Computed values

1. [Ge(HO$_2$)$_2$(OH)$_4$]²⁻ dianion in the aqueous phase, octahedral, singlet, ligand bound by 2 O, protonated at O ×2; ligand, in any protonation state: peroxide: ωB97M-V/SMD//B3LYP-D4 with no outer waters lowest Wiberg bond order from Ge to the ligand's O 0.44, highest Wiberg bond order from Ge to the ligand's O 0.48, minimum Ge–OH Wiberg bond order 0.54, max. WBI(Ge–OH) 0.60